First-principles data

Task: estimate the r²SCAN result for the Ru_Al substitution at the CSL Σ3 (112)[1-10] symmetric tilt boundary in Al3Sc with the L1_2 structure (solute at the Al site with the most free volume, 1 atom per 1.64 nm²) (remark: not checked against measurements).
Answer: solute binding energy relative to a substitutional site in bulk Al3Sc, negative if bound 0.54 eV